DFT results

Be2Au in Fd-3m, on the lattice of Be2Cu / r²SCAN / density of states within about 0.2 eV of the Fermi level: 0.103 states/eV per atom / Drude plasma energy (mean over directions): 6.634 eV / resistivity times mean free path, ρλ (mean over directions): 13.62 10⁻¹⁶ Ω m²
cubic ordered RbMg0.5Cd0.5F3 in Fm-3m / PBEsol / Poisson's ratio (Hill average): 0.288 / longitudinal speed of sound in a polycrystal: 4.934 km/s / transverse speed of sound in a polycrystal: 2.693 km/s / elastic Debye temperature: 361.8 K
trigonal Sc3As2S in P-3m1, (0001) plane strained biaxially by +1.2% / PET-OMAD-S (machine-learned potential) / lowest optical phonon at the zone centre (negative if imaginary): 121.0 cm⁻¹
trigonal GaSnSb in P-3m1, -1.5% [1-100] uniaxial strain / r²SCAN / mean transverse strain: 0.367 %
orthorhombic Rb2AuCl in Cmcm, +1.2% [010] uniaxial strain / PBEsol / lowest optical phonon at the zone centre (negative if imaginary): 23.62 cm⁻¹
trigonal HfPt3S8 in P-3m1, (0001) plane strained biaxially by +3% / r2SCAN+D3(BJ) / theoretical smallest direct gap: 1.124 eV
tetragonal BiGaO2S in P4mm / HSE06+D3 / theoretical smallest direct gap: 3.531 eV
NaRa2O6I in Fm-3m / HSE06 / energy of formation: -1.76 eV/atom
orthorhombic Cs2AgAuTiS4 in C222, under 2 GPa / r²SCAN / longest distance from Ag to its first shell of neighbours: 2.534 Å / change in volume: -5.873 %
orthorhombic ordered In0.2Al0.8As0.6Sb0.4 in Imm2 / PBEsol (remark: doubtful) / static permittivity: 13.8
tetragonal AuBiW2O8 in I-4 / PBEsol / lowest optical phonon at the zone centre (negative if imaginary): 48.27 cm⁻¹ / mean electronic relative permittivity: 6.380 / long-wavelength refractive index (mean over directions): 2.526 / birefringence (extraordinary less ordinary index): -0.113
chalcopyrite CdSiAs2 in I-42d, +1% biaxial strain in the (100) plane / r²SCAN / lowest optical phonon at the zone centre (negative if imaginary): 51.74 cm⁻¹